* amorphous In-Zn-O with In:Zn = 1:3, In atom (with a share of the trapped electrons; neighbours O at 2.19, 2.24, 2.24 and 2.34 Å; nearest metal Zn at 2.78 Å; 2.46 Å from the defect) at interstitial H (charge -1; as a hydroxyl; nearest metals In at 2.5 Å, Zn at 2.5 Å, Zn at 2.6 Å, Zn at 2.6 Å and Zn at 2.7 Å): LAK ΔSCF on r2SCAN geometries (remark: not checked against measurements; a learned potential made the glass; it may ionize in a larger cell; metals trap two of the electrons, and in HSE06 such forms are almost never as stable as charge +1; includes a lasting rearrangement of the glass; without the cell's charged background, about 0.2 eV higher per unit of positive charge) ΔBE(In 3d) relative to the In mean in the defect-free film -0.91 eV
* amorphous In-Ga-Zn oxide (In:Ga:Zn = 2:3:1), In atom (with a share of the trapped electrons; neighbours O at 2.14, 2.15 and 2.17 Å; nearest metal Ga at 2.69 Å; 1.69 Å from the defect) at an O vacancy (charge 0; the missing O was bonded to 1 In and 2 Ga; nearest metals Ga at 1.6 Å, In at 1.7 Å, Ga at 2.8 Å, Ga at 3.2 Å and Ga at 3.6 Å): HSE06 ΔSCF on r2SCAN geometries (remark: not checked against measurements; a learned potential made the glass; includes a lasting rearrangement of the glass) ΔBE(In 3d) relative to the In mean in the defect-free film -0.29 eV